Task: estimate the BEEF-vdW result for the tetragonal In<sub>2</sub>AuNi<sub>2</sub> (101) surface [P4/mbm] (slab thickness = 12.0 Å).
Answer: average DOS within approximately ±0.2 eV of the Fermi level 0.590 states/eV per atom

Q: What does r2SCAN+SOC give for the hexagonal Ga<sub>3</sub>Rh<sub>2</sub>RuSc<sub>3</sub> (10-10) surface [P-62m] (slab thickness = 18.9 Å)?
A: The average DOS within approximately ±0.2 eV of the Fermi level is 0.601 states/eV per atom.

Task: estimate the GGA-PBEsol result for rhombohedral Al6AuDy2Si4(10-11) [R-3m] (film thickness 3.6 Å) (remark: not the ground state).
Answer: average DOS within approximately ±0.2 eV of the Fermi level 1.522 states/eV per atom, spin polarization around the Fermi energy -65.90 % and largest atomic spin magnetic moment 4.564 Bohr magnetons

Q: What does v2-sregTM give for the (10-10) surface of Mg3PtAl3Ge2 [P-62m] (17.5 Å film)?
A: The average DOS within approximately ±0.2 eV of the Fermi level is 0.247 states/eV per atom.

Q: What does r²SCAN give for the tetragonal NiZrGe (100) surface [P4/nmm] (slab thickness = 13.3 Å)?
A: The average DOS within approximately ±0.2 eV of the Fermi level is 0.684 states/eV per atom.

Q: What does GGA-PBEsol give for the orthorhombic NiCoFe<sub>2</sub> (110) surface [Pmmm] (slab thickness = 8.1 Å)?
A: The average DOS within approximately ±0.2 eV of the Fermi level is 1.105 states/eV per atom, the spin polarization around the Fermi energy is -57.27 % and the largest atomic spin magnetic moment is 2.721 Bohr magnetons.

Task: estimate the r²SCAN result for monoclinic Co<sub>4</sub>FeGe [C2/m].
Answer: average DOS within approximately ±0.2 eV of the Fermi level 0.822 states/eV per atom, spin polarization around the Fermi energy -63.92 % and largest atomic spin magnetic moment 2.718 Bohr magnetons

Task: estimate the vdW-DF2 result for ScRhPtZn [F-43m].
Answer: average DOS within approximately ±0.2 eV of the Fermi level 0.495 states/eV per atom and avg. Fermi velocity v<sub>F</sub> 3.741 10⁵ m/s

Task: estimate the r²SCAN result for the monoclinic Sc<sub>6</sub>SbSe<sub>5</sub> (010) surface [C2/m] (slab thickness = 11.6 Å).
Answer: average DOS within approximately ±0.2 eV of the Fermi level 0.506 states/eV per atom

Task: estimate the r²SCAN result for monoclinic Al<sub>4</sub>Cu<sub>2</sub>Co [C2/m].
Answer: average DOS within approximately ±0.2 eV of the Fermi level 0.458 states/eV per atom

Task: estimate the GGA-PBEsol result for the hexagonal InAuZr (10-10) surface [P-62m] (slab thickness = 18.7 Å).
Answer: average DOS within approximately ±0.2 eV of the Fermi level 0.704 states/eV per atom

Q: What does GGA-PBEsol give for the NaCl-type PuAs (001) surface (slab thickness = 11.5 Å)?
A: The average DOS within approximately ±0.2 eV of the Fermi level is 4.106 states/eV per atom, the spin polarization around the Fermi energy is 98.75 % and the largest atomic spin magnetic moment is 5.008 Bohr magnetons.